Simulation summary

According to harmonic transition-state theory on optB88-vdW//rev-vdW-DF2, the surface reaction CH<sub>3</sub>CH<sub>2</sub>CH<sub>2</sub>CH<sub>3</sub>_ads → CH<sub>3</sub>CH<sub>2</sub>CH<sub>2</sub>CH<sub>2</sub>_ads + H_ads on single-crystal Ir(111) (remark: the same calculation in rev-vdW-DF2 missed its lab check on barriers) has a log10(k<sub>1</sub>/s⁻¹), forward step, T = 200 °C of 5.8, a log10(k<sub>1</sub>/s⁻¹), forward step, T = 300 °C of 6.9, a log10(k<sub>1</sub>/s⁻¹), forward step, T = 400 °C of 7.7, a common logarithm of the rate constant of the back reaction in s⁻¹ per site, at 300 °C and unit coverages of 6.4 and a log10 of the reaction probability per gas-surface collision at 300 °C of -3.6.